Simulation summary

With r²SCAN, we obtain for the NdCoC2 (110) surface (space group Cc) (top layer Nd, then Co) a vacuum work function of 2.57 eV.
Calculations on the La3Mn2Sb3O14 (10-14) surface (space group R-3m) (top layer half a layer of O, then 2 O and LaMn2Sb, from the bulk band edges) with HSE yield an electron affinity (EA) of 3.10 eV.
Calculations on the perovskite-type CeRh3B (111) surface (top layer half a layer of B, then CeRh3) with r²SCAN yield a vertical relaxation of surface boron (negative towards the centre of the slab) of -0.18 Å.
With HSE, we obtain for Sn on Sb's site in CaSb10O10S6 (space group C2/c) (site 8f at 0.23 0.41 0.13) (remark: The perfect crystal gains by a distortion that a defect or a carrier set off in another calculation, so it is probably unstable at 0 K, and these numbers are for the undistorted form) a (-/+) transition level above the valence band of 0.93 eV and a (-/+) transition level below the conduction band of 1.58 eV.
With HSE, we obtain for GaSeBr (space group Pmn21) a calculated monolayer bandgap E_g of 3.52 eV.
With r²SCAN with HSE06 band edges, we obtain for a copper interstitial in sulvanite (Cu3VS4) a zero-phonon energy for hole capture at a centre of charge 0 of 1.40 eV, a Franck–Condon shift for hole capture at charge 0 of 0.03 eV, an emission peak energy for radiative hole capture in charge state 0 of 1.36 eV and a FWHM at room temperature of the luminescence from hole capture by a centre of charge 0 of 0.10 eV.
Calculations on the (110) surface of HgZnS2 (space group Pmc21) (ending in HgZnS2 over HgZnS2, from the bulk band edges) with r²SCAN yield a valence band maximum below the vacuum level of 5.96 eV.
Calculations on tin on the indium site complexed with a vacant indium site in bixbyite In2O3 with HSE (remark: the host may rearrange around Sn_In–v_In(+1)) yield a (2-/+) transition level above the valence band of 1.83 eV and a (2-/+) transition level below the conduction band of 0.78 eV.
Calculations on a neutral O vacancy in Cu3GeO2(PO4)2 (space group P21/m) (site 4f at 0.11 0.07 0.83, O-rich) with r²SCAN yield an E_f of 3.25 eV.
With HSE, we obtain for manganese on the gallium site complexed with scandium on the gallium site in wurtzite GaN (space group P63mc) a (+/2+) double donor level above the valence band of 0.44 eV, a (+/2+) double donor level below the conduction band of 2.76 eV, a (0/+) donor level above the valence band of 0.87 eV, a donor ionization energy (0/+) of 2.33 eV, an acceptor ionization energy (-/0) of 1.67 eV and a (-/0) acceptor level below the conduction band of 1.53 eV.
With r²SCAN, we obtain for Cu as a dilute alloying solute in Sc5S6 (space group C2/m) (remark: it replaces Sc; with a chemical potential of -2.12 eV for the replaced atom) an E_sol relative to the pure solute element of 1.15 eV.
Calculations on aluminum on the hafnium site complexed with yttrium on the hafnium site in monoclinic HfO2 with HSE yield a metastable (2-/-) double acceptor level above the valence band of 1.27 eV and a metastable (2-/-) double acceptor level below the conduction band of 4.41 eV.
With r²SCAN with HSE06 band edges, we obtain for a vacant silicon site in Mg2Si2AsP3 (space group C2) (in the growth that favours it most) (remark: further charges may be stable) an E_f(q = +2, E_F = E_VBM) of 1.13 eV, an E_f(q = +1, E_F = E_VBM) of 1.81 eV, an E_f(q = 0, E_F = E_VBM) of 2.63 eV, an E_f(q = -1, E_F = E_VBM) of 4.56 eV, an E_f(q = -2, E_F = E_VBM) of 6.38 eV and an E_f(q = -3, E_F = E_VBM) of 8.71 eV.
Calculations on aluminum on the carbon site in 15R-SiC (site 3a at 0 0 0.05, in the growth that favours it most) with r²SCAN with HSE06 band edges yield an E_f(q = +2, E_F = E_VBM) of 4.96 eV and an E_f(q = +1, E_F = E_VBM) of 5.88 eV.
With r²SCAN with HSE06 band edges, we obtain for arsenic on the silicon site in spurrite Ca5Si2O8(CO3) (site 4e at 0.1 0.25 0.03, in the growth that favours it most) (remark: further charges may be stable) an E_f(q = +1, E_F = E_VBM) of -2.88 eV.
Calculations on the (100) surface of Bi2Ti4O11 (space group C2/c) (ending in half a plane of BiO over half a plane of O, half a plane of O, half a plane of BiO and Ti) with r²SCAN yield a vertical relaxation of surface oxygen (negative towards the centre of the slab) of -0.04 Å and a vertical relaxation of surface bismuth (negative towards the centre of the slab) of -0.19 Å.
With HSE, we obtain for an interstitial sodium atom in rutile SnO2 (space group P42/mnm) a donor ionization energy (0/+) of 0.03 eV.
Calculations on a vacant sulfur site in ordered ZnTe0.8S0.2 (space group Imm2) (in the growth that favours it most) with r²SCAN+rVV10 with HSE06 band edges yield a defect formation enthalpy with the Fermi energy at midgap of 1.64 eV.
With r²SCAN with HSE06 band edges, we obtain for nitrogen on the oxygen site in Pb3GeO5 (space group P21) (site 2a at 0.33 0.09 0.31) a full width at half maximum of the emission band at room temperature for electron capture at charge 0 of 0.53 eV.
With r²SCAN, we obtain for the Pt5InP (100) surface (space group P4/mmm) (top layer half a layer of Pt2In, then Pt3P) a vacuum work function of 4.71 eV.
With r²SCAN with HSE06 band edges, we obtain for carbon on the oxygen site in AgMoO2(PO4) (space group P21/c) (site 4e at 0.04 0.16 0.76) a N_unpaired (q = +4) of 0.00, a N_unpaired (q = +3) of 1, a N_unpaired (q = +2) of 0.00, a N_unpaired (q = +1) of 1 and a N_unpaired (q = 0) of 0.00.
Calculations on the GeMoO4 (110) surface (space group I41md) (top layer half a layer of O, then half a layer of O and GeMo) with r²SCAN yield a vertical relaxation of surface oxygen (negative towards the centre of the slab) of 0.27 Å.
With HSE, we obtain for bromine on the oxygen site in anatase TiO2 (space group I41/amd) (remark: further charges may be stable) a donor ionization energy (0/+) of 0.00 eV.
Calculations on the Ba2Nb2O7 (010) surface (space group Cmc21) (top layer O, then BaO) with r²SCAN yield an E_surf of 0.34 J/m^2.
With r²SCAN, we obtain for the (01-12) surface of FeRh4Ge2 (space group R-3m) (ending in half a plane of Fe over 2 Rh) a vacuum work function of 4.24 eV.
Calculations on the Sn2O3 (20-1) surface (space group C2/m) (top layer Sn, then O, from the bulk band edges) with r²SCAN+rVV10 yield an electron affinity (EA) of 3.77 eV.
Calculations on a hydrogen interstitial in KH (space group Fm-3m) with r²SCAN with HSE06 band edges (remark: further charges may be stable) yield a zero-phonon energy for hole capture at a centre of charge -1 of 2.93 eV, a Franck–Condon shift for hole capture at charge -1 of 1.71 eV, an emission peak energy for radiative hole capture in charge state -1 of 1.22 eV and a FWHM at room temperature of the luminescence from hole capture by a centre of charge -1 of 0.78 eV.
Calculations on the (010) surface of Nb5Ge (space group Cmmm) (ending in NbGe over Nb) with r²SCAN yield a vacuum work function of 3.91 eV.
Calculations on the BaPdAs (10-10) surface (space group P-6m2) (top layer Ba, then As) with r²SCAN+rVV10 yield a vacuum work function of 1.96 eV.
Calculations on an interstitial hydrogen atom in Sr3B2S6 (space group C2/c) (in the growth that favours it most) with r²SCAN with HSE06 band edges yield an E_f(q = +1, E_F = E_VBM) of 0.03 eV and an E_f(q = -1, E_F = E_VBM) of 2.89 eV.
Calculations on lithium on the zinc site in Cu2ZnIn2S5 (space group Cm) (in the growth that favours it most) with r²SCAN with HSE06 band edges yield an E_f(q = 0, E_F = E_VBM) of 0.12 eV and an E_f(q = -1, E_F = E_VBM) of 0.65 eV.
With r²SCAN, we obtain for the Tm2MgGe2 (110) surface (space group P4/mbm) (top layer 2 Mg, then Tm) a vacuum work function of 3.75 eV.